Task: estimate the GGA-PBEsol result for the (100) surface of NaPdTl2F6 (space group I4/mmm) (11.9 Å film).
Answer: work function 5.32 eV

Task: estimate the PET-MAD-S 1.6 (machine-learned potential) result for MgIn2AlSn2 (space group Ibam).
Answer: cell volume per atom 25.0 Å^3/atom